Within GGA-PBEsol, V$_2$Fe$_3$CoGa$_2$ (space group R3m) is found to have a volume of 11.3 Å³ per atom. zinc-blende aluminum monophosphide (+2.25% shear strain between [110] and [001]) was studied in GFN1-xTB (tight binding) (remark: without LO-TO splitting), where its top optical phonon equals 376 cm⁻¹. In experiments on unstrained AlP (F-43m), the zone-centre TO phonon is 13.2 THz. hydrogen (H) (space group I4/mmm) (+2.4% uniaxial strain along [001], other dimensions held) was studied in GW (G₀W₀@LDA), where its calculated band gap equals 14.40 eV. In the lab, H2 (solid, P63/mmc) shows an optical gap of 10.9 eV (electronic excitation threshold at zero pressure). Within SevenNet-l3i5 (machine-learned potential), HfZrTi2Si4 (space group Pm) (+2.25% biaxial strain in the (010) plane, other dimensions held) is found to have an energy relative to the unstrained cell of 16.11 meV/atom and a mean in-plane stress, positive in tension of 6.615 GPa. Within PBEsol0, BAl$_7$N$_8$ (space group Pm) is found to have a calculated band gap of 5.90 eV. LuGaAl2O6 (space group R3) was studied in GGA-PBE, where its volume equals 10.2 Å³ per atom. Within GGA-PBE, TiSi$_4$C$_5$ (space group R3m) is found to have a mean electron mass of 0.99 electron masses. BaCaZr$_2$O$_6$ (space group P4/mmm) (at 5 GPa) was studied in rigid-ion Morse (force field), where its volume equals 14.0 Å³ per atom.